First-principles data

Hf2CuSi2PSe (P4/nmm) by r2SCAN+rVV10 -> mean surface energy of the equilibrium shape 0.73 J/m², share of the equilibrium shape on its main form of face 72 %, flatness of the equilibrium shape 5.45, elongation of the equilibrium shape 1, sphericity of the equilibrium shape 0.61, formation energy of a 5 nm particle -0.759 eV per atom
zinc beryllium telluride ZnBeTe2 (P-4m2) by r²SCAN -> magnetic moment 0.0 μB per atom
cesium scandium telluride Cs3ScTe3 (P-1) by r2SCAN+rVV10 -> density 4.18 g/cm³, cohesive energy 3.41 eV/atom
Sr3GeO5 (P4/ncc) by r²SCAN -> theoretical band gap 3.7 eV
Ti7Ge16OsO48 (P2) by HSE06 -> theoretical band gap 2.1 eV
scandium titanium boride Sc2TiB5 (Cmcm), (0 1 0) surface plane by r²SCAN -> work function 3.2 eV
Cs3K3Ba4Ta2O12 (Cm) by r2SCAN+rVV10 -> bulk modulus 64 GPa
Sc2MoO6 (P321) by r²SCAN -> density 4.47 g/cm³, energy above competing phases 34 meV/atom, cohesive energy 6.49 eV/atom
clinopyroxene NaMnGe2O6 by HSE06 -> formation energy -1.8 eV per atom
Cs3SbS4 (Pnma) by r2SCAN+rVV10 -> magnetic moment 0.0 μB per atom
Al5CO4N (P3) by r²SCAN -> formation energy -2.4 eV per atom
intermetallic La2Zr3RuSn2 (P4/mmm) by r²SCAN -> largest atomic moment 0.73 μB, magnetisation 0.00 T, size of the spin polarisation at Fermi level 0.00 %, lead of parallel spins over the best other order -15 meV per magnetic atom
magnesium selenide MgSe (P63/mmc) by HSEsol -> electronic permittivity 4.71, lowest optical vibration at Γ 83 cm⁻¹, highest vibration at Γ, with the longitudinal shift 348 cm⁻¹; vs observed: MgSe (rock salt, Fm-3m): electronic permittivity 5.9
tantalum gold carbide Ta6Au5C4 (R-3m) by r²SCAN -> shear modulus 85 GPa, Young's modulus 225 GPa
yttrium tungsten oxide Y8W11O46 (P2) by r2SCAN+U -> formation energy -2.7 eV per atom
neodymium cobalt silicide NdCoSi (P4/nmm) by r²SCAN (remark: 4f moments left out) -> magnetic moment 0.0 μB per atom